Simulation summary

triclinic Ba2 N3 (space group P-1, No. 2)
functional: LDA
net magnetic moment: 0.00 μB per atom

tetragonal Br1 F4 K1 Sn2 (space group P4/mmm, No. 123)
functional: r²SCAN
net magnetic moment: 0.00 μB per atom

TiFe (space group Pm-3m)
functional: r²SCAN
net magnetic moment: 0.00 μB per atom

tetragonal H4 Rh1 Sc1 (space group P4/mmm, No. 123)
functional: r²SCAN
net magnetic moment: 0.00 μB per atom